Simulation summary

BiInY2O7 (Ama2) | MACE-MPA-0 (machine-learned potential) | enthalpy of formation -2.39 eV atom⁻¹
MnScNaCl6 (P312) | revPBE0 | average volume per atom 26.7 Å^3/atom
CoAuO2 (R-3m) | PET-OMAD-S (machine-learned potential) | elastic constant C44 45.99 GPa | Poisson's ratio (Voigt–Reuss–Hill average) 0.340 | longitudinal wave speed cL in a polycrystal 5.183 km/s | transverse sound velocity vt of the polycrystalline aggregate 2.553 km/s | θD from the mean sound velocity 386.8 K
TiHfWO6 (P1) | DFT-HSE06 | enthalpy of formation -2.58 eV atom⁻¹